First-principles data

1. SiO2 on a Si(001) substrate, Si dangling bond (backed by three Si, a centre of the Pb family) near the interface, 1.0 angstroms inside the silicon from interface 1: HSE06 (remark: one site in one model; this method failed its lab check) charge transition level above the Si VBM for 0 → -1, at the fixed geometry of the initial charge state 1.16 eV, relaxation energy after the vertical transition from charge 0 to -1 0.38 eV, charge transition level above the Si VBM for -1 → 0, at the fixed geometry of the initial charge state 0.27 eV, relaxation energy after the vertical transition from charge -1 to 0 0.50 eV, 1D configuration coordinate offset ΔQ, charge states 0/-1 3.0 amu^½ Å